DFT results

Task: estimate the GGA-PBEsol result for the band of the Si-O stretch of OH bonded to Hf and Si (mixed with the motion of the slab's own bonds; bend of OH bonded to Si; 2 modes per cell) at the reacting site after the step O-HfCl3* + N2H4 → O-HfCl2(NHNH2)* + HCl (earlier: HfCl4 binds at O-H and loses Cl as HCl) on low-cristobalite SiO$_{2}$(101) (single-silanol coverage: 4.9 nm⁻²) (supercell cross-section 1.6 nm²) (remark: not checked against measurements; another conformer than in r2SCAN+rVV10; the product may have lower forms; less sure, as it couples to atoms that were held; rough, from few k-points).
Answer: infrared intensity (per cell, summed over both in-plane directions) 660 km/mol